First-principles data

formula & space group & theory & heat of formation [eV per atom] \\
\hline
Na5YO4 & Pbca & r²SCAN+rVV10 & -2.00 \\
LiNi4Sb12 & Im-3 & r²SCAN+rVV10 & -0.15 \\